Relaxed structures from a DFT study of AlClI2 adsorbed on Al/Cu-terminated θ-CuAl2(101)

They can include metastable forms and reference structures, such as a clean host or a free molecule. Learned potentials proposed many of the starting structures, and made any amorphous part.

A slab (Al49ClCu24I2), relaxed in rev-vdW-DF2 with the first 30 atoms held:
76
Lattice="12.0884 0 0 -3.0221 11.6434 0 0 0 22.5" pbc="T T F"
Al 3.979 2.763 6
Al 10.023 2.763 6
Al 0.957 6.644 6
Al 7.001 6.644 6
Al -2.065 10.525 6
Al 3.979 10.525 6
Cu 0 1.254 6.348
Cu 6.044 1.254 6.348
Cu 3.022 5.135 6.348
Cu 9.066 5.135 6.348
Cu 0 9.016 6.348
Cu 6.044 9.016 6.348
Al 0.957 3.626 6.696
Al 7.001 3.626 6.696
Al 3.979 7.507 6.696
Al 10.023 7.507 6.696
Al 0.957 11.388 6.696
Al 7.001 11.388 6.696
Al 2.065 1.235 7.896
Al 8.11 1.235 7.896
Al -0.957 5.116 7.896
Al 5.088 5.116 7.896
Al 2.065 8.997 7.896
Al 8.11 8.997 7.896
Cu 3.022 3.607 8.244
Cu 9.066 3.607 8.244
Cu 0 7.488 8.244
Cu 6.044 7.488 8.244
Cu 3.022 11.369 8.244
Cu 9.066 11.369 8.244
Al 5.061 2.075 8.583
Al 11.091 2.064 8.598
Al 2.05 5.966 8.593
Al 8.103 5.987 8.576
Al -0.983 9.841 8.586
Al 5.067 9.844 8.577
Al 0.935 3.572 9.72
Al 6.984 3.617 9.693
Al 3.993 7.465 9.739
Al 0.969 11.309 9.738
Al 7.023 11.307 9.729
Al 10.045 7.451 9.767
Cu -0.008 5.926 10.142
Cu 6.026 5.946 10.128
Cu 2.985 2.054 10.162
Cu 9.047 2.056 10.194
Cu 3.01 9.79 10.156
Cu 9.059 9.801 10.151
Al 7.042 0.443 10.505
Al 0.959 0.502 10.535
Al 3.968 4.404 10.463
Al 10.045 4.381 10.509
Al 0.967 8.249 10.511
Al 7.016 8.256 10.512
Al 5.055 1.994 11.524
Al 8.072 5.875 11.635
Al 11.151 2.016 11.659
Al 1.999 5.865 11.689
Al -1.003 9.75 11.663
Al 5.053 9.726 11.661
Cu 3.054 0.416 11.989
Cu 9.143 0.383 11.984
Cu 0.023 4.308 12.028
Cu 6.053 4.346 11.968
Cu 3.044 8.168 12.043
Cu 9.098 8.172 12.038
Al 7.668 2.555 12.249
Al 4.676 6.379 12.325
Al 1.848 2.723 12.362
Al -1.351 6.386 12.359
Al 7.728 10.242 12.366
Al 1.649 10.256 12.35
Al 5.739 4.139 14.28
I 7.551 1.996 14.879
I 3.379 3.036 14.908
Cl 6.242 5.503 15.84

A slab (Al49ClCu24I2), relaxed in rev-vdW-DF2 with the first 30 atoms held:
76
Lattice="12.0884 0 0 -3.0221 11.6434 0 0 0 22.5" pbc="T T F"
Al 3.979 2.763 6
Al 10.023 2.763 6
Al 0.957 6.644 6
Al 7.001 6.644 6
Al -2.065 10.525 6
Al 3.979 10.525 6
Cu 0 1.254 6.348
Cu 6.044 1.254 6.348
Cu 3.022 5.135 6.348
Cu 9.066 5.135 6.348
Cu 0 9.016 6.348
Cu 6.044 9.016 6.348
Al 0.957 3.626 6.696
Al 7.001 3.626 6.696
Al 3.979 7.507 6.696
Al 10.023 7.507 6.696
Al 0.957 11.388 6.696
Al 7.001 11.388 6.696
Al 2.065 1.235 7.896
Al 8.11 1.235 7.896
Al -0.957 5.116 7.896
Al 5.088 5.116 7.896
Al 2.065 8.997 7.896
Al 8.11 8.997 7.896
Cu 3.022 3.607 8.244
Cu 9.066 3.607 8.244
Cu 0 7.488 8.244
Cu 6.044 7.488 8.244
Cu 3.022 11.369 8.244
Cu 9.066 11.369 8.244
Al 5.068 2.072 8.587
Al 11.138 2.101 8.593
Al 2.015 5.943 8.59
Al 8.08 5.944 8.587
Al -0.97 9.863 8.581
Al 5.073 9.852 8.597
Al 7.011 3.549 9.742
Al 3.962 7.446 9.721
Al 10.002 7.487 9.663
Al 7.015 11.358 9.734
Al 0.983 3.57 9.802
Al 0.979 11.325 9.763
Cu 3.016 2.029 10.142
Cu 9.059 2.047 10.146
Cu 3.008 9.802 10.133
Cu 9.039 9.821 10.141
Cu -0.021 5.931 10.198
Cu 6.02 5.933 10.163
Al 0.986 0.478 10.495
Al 7.003 0.499 10.501
Al 3.997 4.36 10.523
Al 10.081 4.356 10.513
Al 0.969 8.246 10.513
Al 6.983 8.275 10.471
Al 11.113 1.96 11.626
Al 2.105 5.903 11.595
Al 8.096 5.861 11.576
Al -0.994 9.741 11.635
Al 5.038 1.985 11.665
Al 5.008 9.761 11.68
Cu 3.068 0.385 12.035
Cu 9.064 0.441 12.026
Cu 6.07 4.303 12
Cu 3.052 8.187 12.017
Cu 9.057 8.206 11.968
Cu 0.089 4.262 12.096
Al -1.308 6.588 12.236
Al 7.695 2.516 12.348
Al 7.669 10.308 12.285
Al 1.691 2.42 12.369
Al 4.82 6.54 12.365
Al 1.679 10.249 12.36
Al 8.341 8.417 14.184
I -0.589 5.435 14.479
I 6.211 7.079 14.967
Cl 9.485 8.87 15.912

A slab (Al49ClCu24I2), relaxed in rev-vdW-DF2 with the first 30 atoms held:
76
Lattice="12.0884 0 0 -3.0221 11.6434 0 0 0 22.5" pbc="T T F"
Al 3.979 2.763 6
Al 10.023 2.763 6
Al 0.957 6.644 6
Al 7.001 6.644 6
Al -2.065 10.525 6
Al 3.979 10.525 6
Cu 0 1.254 6.348
Cu 6.044 1.254 6.348
Cu 3.022 5.135 6.348
Cu 9.066 5.135 6.348
Cu 0 9.016 6.348
Cu 6.044 9.016 6.348
Al 0.957 3.626 6.696
Al 7.001 3.626 6.696
Al 3.979 7.507 6.696
Al 10.023 7.507 6.696
Al 0.957 11.388 6.696
Al 7.001 11.388 6.696
Al 2.065 1.235 7.896
Al 8.11 1.235 7.896
Al -0.957 5.116 7.896
Al 5.088 5.116 7.896
Al 2.065 8.997 7.896
Al 8.11 8.997 7.896
Cu 3.022 3.607 8.244
Cu 9.066 3.607 8.244
Cu 0 7.488 8.244
Cu 6.044 7.488 8.244
Cu 3.022 11.369 8.244
Cu 9.066 11.369 8.244
Al 5.081 2.106 8.575
Al 11.116 2.086 8.593
Al 2.045 5.963 8.576
Al 8.083 5.959 8.586
Al -0.983 9.837 8.583
Al 5.047 9.826 8.599
Al 0.971 3.584 9.74
Al 4.001 7.426 9.729
Al 10.035 7.428 9.738
Al 6.98 11.335 9.719
Al 0.939 11.379 9.694
Al 7.022 3.569 9.767
Cu 9.058 2.045 10.142
Cu 3.004 2.065 10.129
Cu -0.013 5.909 10.157
Cu 6.037 5.919 10.151
Cu 3.003 9.819 10.194
Cu 9.029 9.816 10.162
Al 0.946 0.522 10.463
Al 7.022 0.499 10.51
Al 3.993 4.374 10.512
Al 10.033 4.368 10.511
Al 0.997 8.206 10.503
Al 7.003 8.264 10.534
Al -0.99 9.755 11.525
Al 5.051 1.994 11.634
Al 11.064 1.984 11.69
Al 2.03 5.846 11.661
Al 8.063 5.868 11.664
Al 5.105 9.777 11.659
Cu 9.088 0.425 12.027
Cu 3.033 0.465 11.969
Cu 0.022 4.288 12.043
Cu 6.075 4.29 12.039
Cu 3.097 8.145 11.984
Cu 9.096 8.177 11.989
Al 1.651 2.496 12.325
Al 1.623 10.313 12.251
Al 7.715 2.503 12.359
Al -1.373 6.375 12.351
Al 4.705 6.361 12.366
Al 7.888 10.481 12.361
Al 2.72 0.264 14.283
I 1.513 9.769 14.884
I -2.663 10.798 14.902
Cl 3.211 1.629 15.847

A slab (Al49ClCu24I2), relaxed in rev-vdW-DF2 with the first 30 atoms held:
76
Lattice="12.0884 0 0 -3.0221 11.6434 0 0 0 22.5" pbc="T T F"
Al 3.979 2.763 6
Al 10.023 2.763 6
Al 0.957 6.644 6
Al 7.001 6.644 6
Al -2.065 10.525 6
Al 3.979 10.525 6
Cu 0 1.254 6.348
Cu 6.044 1.254 6.348
Cu 3.022 5.135 6.348
Cu 9.066 5.135 6.348
Cu 0 9.016 6.348
Cu 6.044 9.016 6.348
Al 0.957 3.626 6.696
Al 7.001 3.626 6.696
Al 3.979 7.507 6.696
Al 10.023 7.507 6.696
Al 0.957 11.388 6.696
Al 7.001 11.388 6.696
Al 2.065 1.235 7.896
Al 8.11 1.235 7.896
Al -0.957 5.116 7.896
Al 5.088 5.116 7.896
Al 2.065 8.997 7.896
Al 8.11 8.997 7.896
Cu 3.022 3.607 8.244
Cu 9.066 3.607 8.244
Cu 0 7.488 8.244
Cu 6.044 7.488 8.244
Cu 3.022 11.369 8.244
Cu 9.066 11.369 8.244
Al 5.051 2.075 8.594
Al 11.104 2.069 8.588
Al 2.062 5.984 8.578
Al 8.088 5.961 8.592
Al -0.98 9.841 8.578
Al 5.065 9.843 8.589
Al 0.943 3.606 9.684
Al 6.993 3.562 9.744
Al 10.033 7.461 9.74
Al 0.976 11.31 9.723
Al 4.001 7.448 9.766
Al 7.012 11.314 9.758
Cu 6.034 5.92 10.149
Cu -0.018 5.95 10.118
Cu 9.036 2.042 10.154
Cu 2.995 2.061 10.193
Cu 3.012 9.797 10.15
Cu 9.051 9.792 10.156
Al 0.964 0.459 10.523
Al 7.006 0.488 10.519
Al 3.988 4.385 10.512
Al 10.008 4.394 10.468
Al 7.014 8.242 10.513
Al 0.967 8.253 10.515
Al 5.075 1.996 11.646
Al 11.069 2.004 11.601
Al 2.015 5.879 11.648
Al 8.052 5.861 11.685
Al -0.998 9.728 11.659
Al 5.043 9.747 11.661
Cu 0.009 4.334 11.924
Cu 3.074 0.379 11.963
Cu 9.085 0.415 12.022
Cu 6.064 4.299 12.035
Cu 3.049 8.176 12.038
Cu 9.093 8.164 12.043
Al 1.632 2.552 12.27
Al -1.363 6.367 12.34
Al 7.771 2.579 12.369
Al 4.683 6.383 12.361
Al 1.674 10.256 12.359
Al 7.695 10.255 12.353
Al 0.069 4.251 14.275
Cl 1.751 2.556 14.584
I 10.016 3.162 15.207
I 0.964 6.234 15.588
